Within ωB97M-V//r²SCAN+rVV10, NF3/a-SiO2 with 4.1 surface OH groups per nm² (coverage 0.69 per nm², reacted: split into NOF (with O from the surface, unbound) and 2 × F (on Si), 2 F-N bonds opened) (remark: the same calculation in r2SCAN+rVV10 missed its lab check; one small patch, and a learned potential made the glass; the surface is metastable, as it has a lower form; other products may be lower) is found to have a reactive adsorption energy relative to the gas-phase molecule (negative = exothermic) of -4.47 eV.

Within HSE06-D3//r²SCAN+rVV10, C2H4 adsorbed on Si(100)-(2×1), with one Cl on each dimer atom (coverage 0.85 per nm², reacted: 2 of its C on 1 Si, inserted into a surface bond, and in the surface 1 Si-Si bond opened) (remark: not checked against measurements; other products may be lower) is found to have a reactive adsorption energy relative to the gas-phase molecule (negative = exothermic) of -0.73 eV.

Within ωB97M-V//r²SCAN+rVV10, Zr(NMe2)4 adsorbed on hydroxylated monoclinic HfO2(-111), with 2.3 terminal OH and 2.3 bridging OH per nm² (coverage 0.76 per nm², reacted: split into ZrC6H18N3 (on Hf and O) and C2H7N (with H from the surface, unbound), 1 Zr-N bond opened) (remark: not checked against measurements; other products may be lower) is found to have a reactive adsorption energy relative to the gas-phase molecule (negative = exothermic) of -4.37 eV.

Within ωB97M-V//r²SCAN+rVV10, HF-adsorbed hydroxylated bixbyite Y2O3 (111) surface, 3.1 bridging OH groups/nm² (coverage 0.52 per nm², reacted: split into F (on Y) and H (on O), 1 F-H bond opened) (remark: not checked against measurements; other products may be lower) is found to have a reactive adsorption energy relative to the gas-phase molecule (negative = exothermic) of -2.38 eV.

O2 adsorbed on bare W(110) (coverage 0.88 per nm², reacted: split into 2 × O (on W), 1 O-O bond opened) was studied in rev-vdW-DF2 (remark: the same calculation in r2SCAN+rVV10 missed its lab check; other products may be lower), where its reactive adsorption energy relative to the gas-phase molecule (negative = exothermic) equals -8.59 eV.

InMe3 adsorbed on bare Si0.5Ge0.5(100), with buckled dimers (p(2×2)) (coverage 0.82 per nm², reacted: split into InCH3 (on Ge and Si), CH3 (on Ge) and CH3 (on Si), 2 In-C bonds opened) was studied in ωB97M-V//r²SCAN+rVV10 (remark: the same calculation in r2SCAN+rVV10 missed its lab check; one random arrangement of the alloy), where its reactive adsorption energy relative to the gas-phase molecule (negative = exothermic) equals -4.25 eV.

GaEt3 adsorbed on bare amorphous InGaZnO4 (coverage 0.86 per nm², reacted: split into GaC4H10 (on O) and C2H5 (on Ga), 1 Ga-C bond opened) was studied in ωB97M-V//r²SCAN+rVV10 (remark: not checked against measurements; one small patch, and a learned potential made the glass; other products may be lower), where its reactive adsorption energy relative to the gas-phase molecule (negative = exothermic) equals -2.90 eV.

AlMe2(OiPr) adsorbed on Ge(100)-(2×1), with one H on each dimer atom (coverage 0.78 per nm², reacted: its O on 1 Ge, its Al on 1 Ge, inserted into a surface bond, and in the surface 1 Ge-Ge bond opened) was studied in RPBE-D3//r²SCAN+rVV10 (remark: not checked against measurements; counts from the monomer, though the vapour can be largely dimers; other products may be lower), where its reactive adsorption energy relative to the gas-phase molecule (negative = exothermic) equals -0.54 eV.

Within r²SCAN+rVV10, CF2 adsorbed on bare θ-TaN(0001), ending in Ta (coverage 1.12 per nm², reacted: split into CF (on Ta) and F (on Ta), 1 C-F bond opened) (remark: this method missed its lab check; the surface is metastable, as it has a lower form; other products may be lower) is found to have a reactive adsorption energy relative to the gas-phase molecule (negative = exothermic) of -6.57 eV.

ClF3 adsorbed on the Ru(0001)(2×2)-O surface with O in hcp hollows at 1/4 ML (coverage 0.99 per nm², reacted: split into Cl (on Ru) and 3 × F (on Ru), 3 Cl-F bonds opened) was studied in vdW-DF2 (remark: not checked against measurements; other products may be lower), where its reactive adsorption energy relative to the gas-phase molecule (negative = exothermic) equals -8.77 eV.

Within r²SCAN+rVV10, H2S adsorbed on bare α-Al2O3(0001) (coverage 0.73 per nm², reacted: split into SH (on Al) and H (on O), 1 S-H bond opened) (remark: not checked against measurements; other products may be lower) is found to have a reactive adsorption energy relative to the gas-phase molecule (negative = exothermic) of -1.61 eV.

Within rev-vdW-DF2, TaCl5 on clean Mo(110) (coverage 0.89 per nm², reacted: split into TaCl3 (on Mo) and 2 × Cl (on Mo), 2 Ta-Cl bonds opened) (remark: the same calculation in r2SCAN+rVV10 missed its lab check; other products may be lower) is found to have a reactive adsorption energy relative to the gas-phase molecule (negative = exothermic) of -4.93 eV.